Simulation summary

We ran r²SCAN+rVV10 on a single Ru adatom on Cu(100) with Sb in a quarter of its top layer (remark: this method missed its lab check on metal adatoms; the added element's arrangement is assumed; one such structure, met by chance) and found that its adsorption energy from the free atom, once it has entered or rearranged the surface is -5.701 eV.
We ran r²SCAN+rVV10 on an isolated W adatom on one Ag layer pseudomorphic with Ru(0001) (remark: this method missed its lab check on metal adatoms; the added element's arrangement is assumed; one such structure, met by chance) and found that its adsorption energy from the free atom, once it has entered or rearranged the surface is -5.460 eV.